At the ωB97X-D3(BJ) level, gaseous WCl5(NiPr2)⁻ (doublet, anion of: pentachloro(diisopropylamido)tungsten) shows a largest Cl–W–N bond angle of 180 °.

At the r²SCAN+rVV10 level, a free-standing (-111) film of 6 cation layers cut from monoclinic (P21/c) Hf0.5Zr0.5O2 (Hf and Zr in alternate planes, bare, doped with 1 La for Hf and 1 F for O per 44 Å² cell, dopants in the outermost cation layer) (remark: not checked against measurements) shows a shortest lanthanum–fluorine distance of 3.58 Å and a mean change in the vectors of bonds distant from the dopant sites of 0.00 Å.

At the PBEsol ΔSCF on r²SCAN+rVV10 geometries level, a C atom (in C2H5; bonded to 2 H and C, and to 2 Cu of the surface) of the adsorbed product of the step ZnEt* → Zn* + Et* (earlier: ZnEt2 dissociates at its bond to Et) on clean Cu(111) (at a coverage of 1.14/nm²) (remark: its lab check passed, but had no case like this; the product may have lower forms) shows a BE(C 1s) relative to the Fermi edge with single-line experimental calibration of 283.65 eV.

At the ωB97M-V/SMD//B3LYP-D4 level, the OH⁻-mediated scission of the Si-O bond in Si(OH)3-OH, in water (4 added explicit waters, c(etchant) = 1 mol/L, along the associative path) (remark: this method missed its lab check) shows a complexation free energy at 25 °C (reactant complex minus separated reactants) of -10.8 kJ/mol, a ΔG‡(TS1) vs. separated reactants (Si–O formation, 25 °C) of 38.6 kJ/mol, a ΔGIM relative to the sum of the isolated reactants (adduct intermediate, T = 25 °C) of 9.0 kJ/mol, a Gibbs energy of the Si–O cleavage transition state (TS2) at 25 °C measured from the reactants at infinite separation of 36.5 kJ/mol and a Gibbs free energy of the product complex relative to the separated reactants at 25 °C of -11.6 kJ/mol.

At the HSE06 hybrid DFT level, an As-vacancy–2H complex near the Al2O3/In0.5Ga0.5As(001) interface, In0.5Ga0.5As cation-terminated (2.0 Å into In0.5Ga0.5As from interface 1 (cation-terminated top (001) face of In0.5Ga0.5As, in contact with Al2O3)) (remark: one site in one model; shallow levels aren't counted; the passivant doesn't stay bonded at the defect; includes a wider rearrangement of the stack; its depth differs with its charge) shows a most stable defect charge state with the Fermi energy at the valence-band maximum of In0.5Ga0.5As of 3 e and a charge state with the lowest formation energy for EF at the CBM of In0.5Ga0.5As of 1 e.

According to r²SCAN-D4//rev-vdW-DF2, solid Re(C7H15O2)O3 (C7H15O2 has SMILES COC(C)(C)C(C)(C)[O-]) (molecular solid, SG Pbca, 8 f.u./cell) (remark: the same calculation in rev-vdW-DF2 missed its lab check on differences between like compounds) has a static sublimation energy without vibrational contributions of 108.3 kJ/mol, a sublimation enthalpy at 298 K, estimated as the static lattice energy magnitude minus 2RT of 103.4 kJ/mol and a van der Waals (D4) contribution to the static-lattice sublimation energy of 52.4 kJ/mol.

At the r²SCAN-D4//ωB97X-D3(BJ) level, the gas-phase ligand-exchange reaction In(CH3)3 + TiCl4 → In(CH3)2Cl + Ti(CH3)Cl3 (remark: not checked against measurements; part of the path wasn't followed, so the barrier may be higher) shows a ΔH‡(298 K) from separated reactants on the singlet surface of -0.9 kJ/mol.

According to rev-vdW-DF2 with HSE06 band edges, a Re atom occupying an Al lattice site in zinc-blende AlAs in F-43m (using elemental reference phases for the atomic chemical potentials) (remark: not checked against measurements) has an energy of defect formation with the Fermi level at the gap centre of 4.05 eV and a thermodynamically stable charge state at EF = E_VBM + Eg/2 of 0.00 e.

According to r²SCAN with half a core hole, an O atom (of a hydroxyl; neighbours In at 2.10 Å (which has 5 O), Zn at 2.14 Å (4 O), Zn at 2.23 Å (4 O); H at 0.975 Å; 0.97 Å from the defect) at interstitial H (charge +1; as a hydroxyl; nearest metals Zn at 2.3 Å, Zn at 2.6 Å, In at 2.7 Å, Ga at 2.7 Å and Zn at 2.7 Å) in non-crystalline InGaZnO4 formed by cooling at 270 kelvin per picosecond (remark: such values missed their lab check; a learned potential made the glass) has an O K-edge XANES onset shift (same atom, with defect minus without) of 1.70 eV and a shift of the intensity-weighted mean energy of the O K-edge absorption vs. the same atom with the defect absent of 0.86 eV.

According to HSE06 hybrid DFT, N substituting for O near the a-Al2O3/a-InGa3Zn2O8 interface (site in the amorphous Al2O3 film, 5.2 Å off interface 1, CN = 4 (Al)) (remark: one site in one model; a metastable level; includes a wider rearrangement of the stack; this method missed its lab check; includes rebonding) has a charge transition level above the a-InGa3Zn2O8 VBM for +3 → +2, at the fixed geometry of the initial charge state of 3.64 eV, a Franck-Condon shift in the final state of the +3 → +2 charge transition of 1.76 eV and an offset ΔQ of the potential energy minima in the configuration coordinate diagram, +3/+2 of 11.4 amu^½ Å.

At the RPBE//r²SCAN+rVV10 level, the ligand transfer F* + TiCl4 → Cl* + TiFCl3, which hands Cl to a top Zr atom (originally bonded to 6 F; already with 2 Cl in place of as many F) on β-ZrF4 (100) surface (1.54 nm² surface cell) (remark: not checked against measurements) shows an initial-state adsorption energy E_ads (negative values indicate binding) of 0.80 eV.

At the r2SCAN meta-GGA level, oxygen vacancy near the a-Y2O3/a-SiO2 interface (site in the amorphous Y2O3 film, 1.7 Å off interface 1, CN = 4 (Y)) (remark: one site in one model; not converged with the cell's size; a lower structure may be missing; the same calculation in HSE06 missed its lab check) shows an effective correlation energy U_eff at charge state +1 of -0.28 eV.

At the LC-ωPBE-D3(BJ)/SMD//B3LYP-D4 level, water-induced Si–O bond scission in aqueous SiF3-OSi(OH)3 (a molecular model of SiO2) (associative pathway in pure water, 2 extra explicit H2O) (remark: this method missed its lab check; the change with temperature is unreliable) shows a log10 k (Eyring, per bond, k in s⁻¹, 80 °C, pure water) of 5.6 and a log10 k (Eyring, per bond, k in s⁻¹, 160 °C, pure water) of 5.2.

At the DFT (PBEsol) level, the band of the O-H stretch of hydrogen-bonded OH bonded to Si (one mode per cell) at the reacting site after the step O-H* + (O)2Hf(NEtMe)2* → (O)3Hf(NEtMe)* + HNEtMe (earlier: Hf(NEtMe)4 binds at O-H and loses NEtMe as HNEtMe, then the grafted group loses NEtMe as HNEtMe to another O-H) on a-SiO2 (4.1 OH/nm²) (cell area 1.5 nm²) (remark: such values missed their lab check in r2SCAN+rVV10; one small patch, and a learned potential made the glass; the product may have lower forms) shows a harmonic frequency ω of 3378 cm^-1.

At the optB88-vdW//rev-vdW-DF2 level, CH3CH2OH(ads) → CH3CH2O(ads) + H(ads) on Me-amd-precovered (2.5 nm⁻²) Rh(111) (1.57 nm² cell, Me-amd: N,N'-dimethylacetamidinate) (remark: the same calculation in rev-vdW-DF2 missed its lab check on clean surfaces' barriers; any barrier to entering the layer is left out) shows an Ea,app (from the gas-phase reactant) of -0.18 eV.

At the rev-vdW-DF2 level, an ordered monolayer of the carboxylic acid C13H23F3O2 (R-COOH → RCOO* + ½ H2, R = 12,12,12-trifluorododecyl) on clean Ni(111) (4.81 molecules/nm², 1 per cell) (remark: not checked against measurements; uncertain by about 0.2 μB) shows a spin moment change Δms of the FM slab on coating of 0.2 μB per molecule.

At the r²SCAN ΔSCF on r²SCAN+rVV10 geometries level, a surface Ir atom (bonded to 9 Ir, and to Br of the adsorbate; 1.2 Å below the adsorbate-free surface's top heavy atom; one of 4 alike) beside reacted SiBr4 (split into Br2Si (on Ir and O) and 2 × Br (on Ir)) on Ir(111), with a quarter layer of O in fcc hollows (2×2) (coverage 0.98 per nm²) (remark: its lab check passed, but had no case like this; other products may be lower) shows a BE(Ir 4f7/2) relative to the Fermi edge with single-line experimental calibration of 60.32 eV, an Ir 4f7/2 CLS relative to the substrate component of -0.49 eV, an Ir 4f7/2 initial-state shift vs. the substrate line of -0.49 eV and a final-state relaxation term in BE(Ir 4f7/2) − BE(substrate Ir 4f7/2) of 0.00 eV.

At the ωB97X-D3(BJ) level, the transition state of the gas-phase reaction RuCp2 + Si(OH)(OSiH3)3 → RuCp(OH) + Si(OSiH3)3(cyclo[CHCHCHCHCH]) (singlet path, step 2 of 2; second reactant: a molecular model of a lone silanol; surface modeled: silica) (remark: another of the model's groups binds in the highest saddle, which may lie too low) shows an abs(ν_imag) of 36 cm^-1, a Ru–O distance for the extra bond between the two reactants of 2.27 Å, a Mayer bond order of the additional Ru–O bond between the two reactants of 0.18 and a Hirshfeld fragment charge (first reactant) of 0.31 e.

At the r²SCAN+rVV10 level, an Al atom (in AlClHO; bonded to O and Cl, and to 2 O of the surface) of the adsorbed product of the step O-AlMeCl* + H2O → O-AlCl(OH)* + CH4 (earlier: AlMe2Cl monomer binds at O-H and loses Me as CH4) on hexagonal La2O3(0001) hydroxylated to 10.0 OH groups/nm² (at a coverage of 0.83/nm²) (remark: one of several forms of this termination; the surface is metastable, as it has a lower form; the product may have lower forms) shows a d_Al-O of 1.73 Å, a d_Al-Cl of 2.20 Å, a minimum adsorbate–substrate bond length d(Al–O) of 1.72 Å, a longest Al–O(surf) bond length of 1.80 Å and a height z (z = 0 at the top heavy atom of the adsorbate-free surface) of 1.1 Å.

At the RPBE on rescaled r²SCAN geometries level, a free-standing 0.55 nm thick (001) film of ZrSi2 in Cmcm (3 atomic layers, 300 K, current along [1-10]) (remark: not checked against measurements) shows a Sharvin conductance per width GSh/W at a Fermi-level offset of -0.2 eV of 3.60 G₀/nm, a Sharvin conductance per width GSh/W at a Fermi-level offset of -0.1 eV of 3.63 G₀/nm, a Sharvin conductance per width GSh/W at a Fermi-level offset of +0.1 eV of 3.46 G₀/nm and a Sharvin conductance per width GSh/W at a Fermi-level offset of +0.2 eV of 2.86 G₀/nm.

At the PBEsol ΔSCF on HSE06 geometries level, an O atom (bonded to 2 Si at 1.62 to 1.67 Å with an angle of 129°; 1.9 Å from the defect's centre; 5.2 Å into the amorphous Si4O5N2 from the other interface) at a Si dangling bond (backed by two N and one O) with added F (charge 0; 4.1 Å into the amorphous Si4O5N2 from the interface) in a stack of Si4O5N2 on Si(001) (remark: atoms' shifts narrowly missed their lab check; one small model of the interface) shows a change in the same atom's O 1s binding energy on introducing the defect of 0.30 eV, an initial-state component of the O 1s CLS vs. the same atom in the defect-free cell of 0.17 eV and a final-state contribution to the O 1s core-level shift relative to the same atom without the defect of 0.13 eV.

At the HSE06 hybrid DFT level, a vacancy of O next to a vacancy of O in ZrSiO4 in I41/amd (charge -1, spin 1/2, about C2 symmetry, nucleus: O with 1 Si at 1.68 Å and 2 Zr at 2.16 to 2.21 Å, 4.41 Å from the atom with the most spin, mean of 2 alike) (remark: this charge is never the stable one) shows a ¹⁷O Fermi contact term of 2.67 MHz, a ¹⁷O anisotropic hfi parameter (A∥ − a)/2 of 0.38 MHz, an electric quadrupole interaction constant eQV_zz/h of O-17 of -2.58 MHz, a quadrupolar asymmetry parameter ηQ of 0.84, a Voronoi spin population of the atom of -0.002 electrons and a PAW-sphere p spin population of the atom of -0.001 electrons.

At the r²SCAN with a full core hole level, an O atom (neighbours In at 2.07 Å (which has 5 O), In at 2.13 Å (6 O), In at 2.14 Å (5 O)) in amorphous indium gallium oxide with an atomic In:Ga ratio of 3:1 (pristine structure from quench run 8, 1 eV line broadening, absolute energy scale set by the measured peak of ZnO) (remark: not checked against measurements; a learned potential made the glass) shows an O K-edge σ_abs at peak 1 of 4 of 1.01 Mb, an oxygen K-edge photoabsorption cross section at peak 2 of 4 of 0.58 Mb, an O K-edge absorption cross section at the 3rd of 4 peaks of 0.68 Mb and a σ_peak (O K-edge, peak 4 of 4) of 0.41 Mb.

According to DFT (PBEsol), the band of the antisymmetric deformation of CH3 bonded to Si (6 modes per cell) at the reacting site before the step O-SiMe3* + Al2Me6 → O-Al2Me5* + SiMe4 (earlier: SiMe3(NMe2) binds at O-H and loses NMe2 as HNMe2) on hydroxylated α-Al2O3(0001) with a bridging OH density of 15.3 nm⁻² (cell area 1.4 nm²) (remark: such values missed their lab check in r2SCAN+rVV10) has an intensity-weighted band centre (harmonic) of 1418 cm^-1.